First-principles data

Within PBEsol, the (11-20) face of trigonal Hf₂Ni₄ZnAl (space group P-3m1, #164) (10.1 Å thin film) is found to have an electron work function of 4.5 eV.
Within MACE-MPA-0 (machine-learned potential), tetragonal Ir₄Pt₅ (space group I4/mmm, #139) is found to have an elastic stiffness coefficient c44 of 121.9 GPa, a ν_VRH of 0.344, a polycrystalline longitudinal sound velocity of 4.525 km/s, a polycrystalline shear wave velocity of 2.209 km/s and a θD^el of 299.2 K.
Au6AgIn3 (space group P21/m) was studied in rev-vdW-DF2 (remark: doubtful: it includes the strain energy of another functional's geometry), where its E_form equals -0.1 eV atom⁻¹.
Within HSE06, Zr at the W position (Zr_W) in hexagonal VW₂CN₂ (space group P-6m2, #187) (site fraction 1/8) is found to have an energy of substitution of -1.8 eV.
Within PBEsol, Ta4GaAlC2 (space group P-6m2) is found to have a density of electronic states g(E) within roughly 0.4 eV on either side of the Fermi level of 0.331 states/eV per atom.
Mg10Ag12CdPb (space group C2/m) was studied in PET-OMat-S (machine-learned potential), where its polycrystalline shear wave velocity equals 1.769 km/s and its θD^el equals 221.5 K.
cubic K₂NaGaH₆ (space group Fm-3m, #225) was studied in HSE12s, where its computed band-gap energy equals 2.1 eV.
Within SevenNet-l3i5 (machine-learned potential), orthorhombic RuCrP₂ (space group Pmc2₁, #26) is found to have a cell volume per atom of 13 Å³ per atom.
A neutral Si vacancy (V_Si) in tetragonal Li₂SrSiO₄ (lithium strontium orthosilicate) (space group I-42m, #121) (32-atom supercell) was studied in DD-RSH-CAM, where its computed E_LUMO − E_HOMO equals 5.246 eV, its total magnetic moment per cell equals 4 Bohr magnetons and its largest atomic spin magnetic moment equals 0.779 Bohr magnetons.
orthorhombic NiTi₂O₅ (space group Cmcm, #63) was studied in PBEsol, where its largest atomic spin magnetic moment equals 1.509 Bohr magnetons.
Within r2SCAN, tetragonal YPt₂GaGe (space group P4/nmm, #129) is found to have an a-axis length of 4.210 angstrom, a cell parameter along the c axis of 10.35 angstrom, a ρ of 11.25 g/cc, a ⟨dNN⟩ of 2.606 angstrom and a minimum interatomic distance of 2.393 angstrom.
The (0 1 0) face of orthorhombic TlGeI₃ (space group Pnma, #62) (4.3 Å thin film) was studied in sX-LDA, where its computed minimum vertical band gap equals 3.083 eV.